compound	symmetry	functional	result
Li6Gd2UN6	P-31m, #162	r2SCAN shifted to the HSE06 gap	theoretical onset above band gap 0.22 eV; onset of direct absorption at 10 per μm 3.19 eV; direct absorption at 589 nm 0.00 per μm; efficiency of an ideal solar cell 0.5 μm thick by direct absorption 8.5 %
Ba6Ni7F26	Immm	r2SCAN+U	gap slope with pressure -23.8 meV/GPa; theoretical gap slope with log volume 1.80 eV; theoretical least direct gap slope with log volume 1.84 eV; log moment slope with log volume 0.01; hydrostatic bulk modulus 75.6 GPa